Calculated properties

At the r²SCAN+rVV10 level, the Ca5Al2Bi6(130) surface (Pbam, #55) shows an E_surf of 0.6 J m⁻².

According to r2SCAN, V2Ga5 (P4/mbm, #127) has a modulus of rigidity (G) of 85 GPa and a modulus of elasticity of 201 GPa.

At the phonons alone in PBEsol, at 300 K level, Nb2BC (Cmcm, #63) shows an electron λ_mfp(300 K) of 6.2 nm.

According to r2SCAN, KPdP (P213, #198) has a bulk modulus B of 60 GPa.

At the HSE06 level, MgTeO4 (P21/c, #14) shows a mean atomic volume of 11 Å³/atom.

At the r²SCAN+rVV10 level, Cs2MnSnTe4 (Fddd, #70) (remark: without LO-TO splitting) shows a highest-frequency Γ mode without LO–TO splitting of 209 cm⁻¹.

Measurements on BaTi2O5 (C2) find a density of 5.2 g/cm³ (monoclinic, single crystal). According to r2SCAN, BaTi2O5 (C2, #5) has a ρ of 5.09 g/cm^3, a formation energy ΔE_cp relative to the most competing phases of 5 meV per atom and an atomization energy per atom of 6.59 eV per atom.

According to r2SCAN, BiP5 (P21, #4) has a magnetic moment of 0.0 Bohr magnetons per atom.

At the Eliashberg theory (on r²SCAN's linear response, with PBEsol's spin-orbit correction) level, HgPb4 (R-3m, #166) shows a γ (r2SCAN, with SOC correction if any) of 29.43 mJ/(mol K²), a superconducting transition temperature from anisotropic Eliashberg theory in r2SCAN, including any correction for spin-orbit coupling of 8.7 K, a dimensionless e-ph coupling constant of 3.61, a T_c (iso. Eliashberg, r2SCAN, incl. any SOC correction) of 8.5 K, a superconducting gap variation across the Fermi surface (r2SCAN, SOC-corrected where applicable) of 12 % and a clean-limit λ_L (r2SCAN, SOC-corrected where applicable) of 59 nm.

According to r²SCAN+U, RbCrUO6 (P21/c) has a ΔE_f of -2.7 eV per atom.

According to r²SCAN+rVV10, Ag2HgGeSe3S (Cm, #8) has a mean atomic volume of 25 Å³/atom.

At the r²SCAN+rVV10 level, DyNbO4 (I41/a, #88) (remark: 4f moments left out) shows a magnetic moment of 0.0 Bohr magnetons per atom.